DFT results

Calculations on a Si dangling bond (backed by three C) near the interface of nitrided SiO2 on the polar faces of 4H-SiC (0.7 Å into the 4H-SiC from interface 1, the Si face, (0001), of 4H-SiC against nitrided SiO2, total charge 0, reaction: Si• + HF → Si-F + H) with HSE06 (remark: one path at one site in one model; not checked against measurements) yield an energy of the transition state relative to the neutral dangling bond alone and HF in the gas of 1.20 eV and a reaction energy from separated reactants to separated products of -0.45 eV.

Calculations on a Ga dangling bond back-bonded to three N atoms near the interface of SiO2 on the polar faces of GaN (0.7 Å into the GaN from interface 1, the Ga face, (0001), of GaN against SiO2, total charge 0, reaction: among the atoms of Ga• + HF, a step that breaks Ga-O, Ga-F, Ga-O and O-H and forms Ga-F and H-H) with r²SCAN (remark: one path at one site in one model; a more direct path may be much lower; may include a change elsewhere in the stack; more than one step, with one saddle converged; not checked against measurements) yield an energy of the transition state relative to the neutral dangling bond alone and HF in the gas of 0.00 eV.